Calculated properties

crystal	space group	system	functional	remark	result
Ti3In	P6_3/mmc, No. 194	on the lattice of Ti3Al	SevenNet-l3i5 (machine-learned potential)	-	lowest zone-center optical phonon frequency (negative if imaginary) 81.29 cm^-1
YGa2	P6/mmm, No. 191	-3% uniaxial strain along [0001]	r²SCAN	doubtful: two programs disagree under PBEsol	lowest zone-center optical phonon frequency (negative if imaginary) 27.56 cm^-1
TaNbC	P-3m1, No. 164	-	LDA	-	lowest zone-center optical phonon frequency (negative if imaginary) 63.81 cm^-1
BaBiO2Cl	Cmcm, No. 63	+2% biaxial strain in the (001) plane, other dimensions held	PET-OMat-S (machine-learned potential)	-	lowest zone-center optical phonon frequency (negative if imaginary) 31.76 cm^-1
KNaLi2Se2	P4mm, No. 99	+1% biaxial strain in the (001) plane	GGA-PBE	-	lowest zone-center optical phonon frequency (negative if imaginary) 81.26 cm^-1; relative permittivity εr (electronic contribution, averaged over directions) 4.319; orientationally averaged refractive index in the long-wavelength limit 2.078; signed birefringence (nε − nω) -0.036
Cu3Ga	Pm-3m, No. 221	-	SevenNet-0 (machine-learned potential)	-	lowest zone-center optical phonon frequency (negative if imaginary) 114.8 cm^-1
RuFeTe4	P2/m, No. 10	+2% uniaxial strain along [010], other dimensions held	MACE-MPA-0 (machine-learned potential)	-	lowest zone-center optical phonon frequency (negative if imaginary) 90.08 cm^-1
PbSiGe2	P3m1	-	PET-OMAD-S (machine-learned potential)	-	lowest zone-center optical phonon frequency (negative if imaginary) 18.27 cm^-1